When monoclinic ordered Si₀.₇₅Sn₀.₂₅ (Cm, no. 8) is calculated with DFT-PBE (remark: doubtful: it includes the strain energy of another functional's geometry), the enthalpy of formation is 0.41 eV per atom.
We ran DFT-PBE on rhombohedral Zr₃O (R32, no. 155) ([0001], [11̄00] shear strain component = +2.25%) and found that its D(E) averaged from about 0.4 eV below to about 0.4 eV above EF is 0.655 states/eV per atom, its strain energy is 2.111 meV atom⁻¹ and its shearing stress is 1.653 GPa.